Au₄Ti(110) [I4/m], thickness t = 13.6 Å / LDA / density of states within about 0.2 eV of the Fermi level 0.520 states/eV per atom
ordered W₀.₅Mo₀.₅S₁.₇₅Te₀.₂₅ [P3m1], substitutional arsenic impurity at the sulfur site (AsS) (site 5 of 7), substituted fraction x = 1/21 / rVV10 (remark: doubtful) / net spin moment of the cell 0.250 μB / largest spin moment on one atom 0.035 μB
Zn3SSe2 [P3m1], P substituting for S, 1 in 4 / r²SCAN (remark: doubtful) / net spin moment of the cell 0.459 μB / largest spin moment on one atom 0.080 μB
B19 PtTi(100), thickness t = 11.6 Å / GGA-PBE / density of states within about 0.2 eV of the Fermi level 1.178 states/eV per atom
Pb₂SnSeTe₂(112̄0) [P3̄m1], thickness t = 8.9 Å / GGA-PBEsol / electron affinity 3.96 eV
PbZr₂Si(100) [Pmn2₁], thickness t = 6.0 Å / GGA-PBE / work function 3.89 eV
Si₅C, film, in (112̄0) orientation,, approximately 7 Å thick, {110} in cubic notation / rSCAN / density of states within about 0.2 eV of the Fermi level 0.161 states/eV per atom
2H-CuScO₂(112̄0) [P6₃/mmc], thickness t = 6.5 Å / GGA-PBE / electron affinity 2.18 eV
tetragonal InLiO₂(001), thickness t = 4.8 Å / GGA-PBE / electron affinity 4.63 eV
sinoite (Si₂N₂O), (110) surface, thickness t = 9.4 Å / GGA-PBE / calculated smallest direct gap 4.020 eV
NiCoFe [I4mm] / MEAM (force field) / lowest optical phonon at the zone centre (negative if imaginary) 130.3 cm⁻¹
GaIn₂P₂As(112̄0) [P3m1], thickness t = 8.2 Å / GGA-PBEsol / ionization potential 5.14 eV